When trigonal Ti3Se4Te2 (No. 156) is calculated with rVV10 (remark: without LO-TO splitting), the highest zone-center phonon frequency is 293 cm-1.
When monoclinic HgPSeS2 (No. 12) is calculated with rVV10 (remark: without LO-TO splitting), the highest zone-center phonon frequency is 534 cm-1.
We ran r2SCAN+D3(BJ) on 1T-TaSe2 (P-3m1) (remark: without LO-TO splitting) and found that its highest zone-center phonon frequency is 269 cm-1.
When monoclinic Na2CaHfTe4 (No. 10) (pressure: 8 GPa) is calculated with DFT (LDA) (remark: without LO-TO splitting), the highest zone-center phonon frequency is 264 cm-1.